First-principles data

At the TM level, the (11-20) surface of RbBiF6 [R-3] (15.7 Å film) (remark: doubtful: it includes the strain energy of another functional's geometry) shows a surface energy per unit area of 0.16 J/m^2. At the DFT (PBEsol) level, Sr2ZrTiO6 (100) [I4/m, no. 87] (5.6 Å thick) shows an ionization potential (IP) of 5.44 eV. According to r²SCAN+D3(BJ), In2Ga2P3As (11-20) [P3m1, no. 156] (4.0 Å thick) has an ionization potential (IP) of 5.83 eV. At the DFT (PBEsol) level, a slab cut parallel to the (001) plane of YCoAl2 (roughly 14 Å in thickness, outermost Al sites occupied by Ge) shows a work function Φ of 4.28 eV. At the MACE-MPA-0 (machine-learned potential) level, W_Cr in V3Cr2 [I4/mmm, no. 139] (1 out of 10) shows an energy of substitution of 0.37 eV. At the HSE06 hybrid DFT level, a neutral In-on-As antisite (site 2 of 3) in InGa7P5As3 [Cm] (32-atom cell, from the pure elements) (remark: doubtful: it includes the strain energy of another functional's geometry) shows a formation energy of 2.97 eV. According to HSE06 hybrid DFT, RbNbCl6 [R-3, no. 148] (remark: doubtful) has a hole effective mass (harmonic mean over directions) of 2.307 m_e. According to r2SCAN meta-GGA, Sc2InS (11-20) [R-3m, no. 166] (5.3 Å thick) has a work function Φ of 3.28 eV. At the r2SCAN meta-GGA level, P_Sb (site 3 of 3) in InGa4As2Sb3 [R3m, no. 160] (1 out of 9) shows a density of electronic states g(E) within roughly 0.4 eV on either side of the Fermi level of 0.031 states/eV per atom. At the SCAN level, ordered MgS0.2Te0.8 (100) [I-4m2, no. 119] (9.0 Å thick) (remark: doubtful: the cells may differ in a second way, such as a distortion that only some of them made, so their differences needn't come from the stated change) shows an ionization potential (IP) of 5.99 eV. According to r2SCAN meta-GGA, neutral Sb_Sn in ZnGaSnSb3 [Imm2, no. 44] (supercell of 30 atoms) has a mean radial shift ⟨Δr⟩ of the defect's first neighbours (negative if inward) of 0.062 angstrom and a largest host-atom relaxation distance of 0.070 angstrom. At the DFT (PBEsol) level, Co4Pt5Ni [P4/mmm] shows an elastic modulus C13 of 188.6 GPa, an elastic modulus C33 of 351.2 GPa, an elastic modulus C44 of 150.2 GPa, a highest spin moment of any atom of 1.902 Bohr magnetons, a Poisson's ratio (Voigt–Reuss–Hill average) of 0.288 and a longitudinal wave speed c_L in a polycrystal of 5.071 km s⁻¹.